First-principles data

We ran r2SCAN-D4//ωB97X-D3(BJ) on the reactant complex of the gas-phase oxidative addition Ir(C2H4)(acac) + NH3 → IrH(C2H4)(acac)(NH2) (singlet; acac: acetylacetonate) (remark: not checked against measurements) and found that its enthalpy change from the free reactants at 298 K is -181.2 kJ/mol.

We ran PW6B95-D3(BJ)//ωB97X-D3(BJ) on the reactant complex of the gas-phase abstraction GeCl2 + SiH3 → GeCl + SiH3Cl (doublet) (remark: not checked against measurements) and found that its enthalpy change from the free reactants at 298 K is -111.1 kJ/mol.

When an intermediate of the gas-phase ligand exchange Pt(MeCp)(CH3)3 + AlCl3 → Pt(CH3)3Cl + Al(MeCp)Cl2 (singlet, with both the old and the new bonds) is calculated with r2SCAN-D4//ωB97X-D3(BJ) (remark: not checked against measurements), the enthalpy change from the free reactants at 298 K is -99.2 kJ/mol.

We ran PBE0-D3(BJ)//ωB97X-D3(BJ) on the prereaction complex for Al(CH₃)₃(g) + SiH(NH₂)₃(g) → AlH(CH₃)₂(g) + Si(CH₃)(NH₂)₃(g) (singlet; second reactant: a molecular model of a hydride on nitride; surface modeled: silicon nitride) (remark: not checked against measurements) and found that its enthalpy change from the free reactants at 298 K is -98.2 kJ/mol.

When the reactant complex of the gas-phase reaction Ru(chd)(CO)2 + C6H5OH → RuH(OC6H5)(chd)(CO)2 (singlet; second reactant: a molecular model of a phenolic hydroxyl; surface modeled: an oxidised carbon mask, or a resist; chd: 1,3-cyclohexadiene) is calculated with PBE0-D3(BJ)//ωB97X-D3(BJ) (remark: not checked against measurements), the enthalpy change from the free reactants at 298 K is -71.7 kJ/mol.

We ran r2SCAN-D4//ωB97X-D3(BJ) on the reactant complex of the gas-phase protolysis MoH2Cp2 + HI → MoH2CpI + CpH (singlet) (remark: not checked against measurements) and found that its enthalpy change from the free reactants at 298 K is -36.3 kJ/mol.

We ran r2SCAN-D4//ωB97X-D3(BJ) on the reactant complex of the gas-phase oxidative addition Ir(acac)(cod) + HI → IrH(acac)(cod)I (singlet; acac: acetylacetonate, cod: 1,5-cyclooctadiene) (remark: not checked against measurements) and found that its enthalpy change from the free reactants at 298 K is -69.7 kJ/mol.

When the TiF₄···CH₃CH(CH₃)OH reactant complex on the gas-phase protonolysis pathway to Ti(CH₃CH(CH₃)O)F₃ + HF (singlet) is calculated with PBE0-D3(BJ)//ωB97X-D3(BJ) (remark: not checked against measurements), the enthalpy change from the free reactants at 298 K is -59.6 kJ/mol.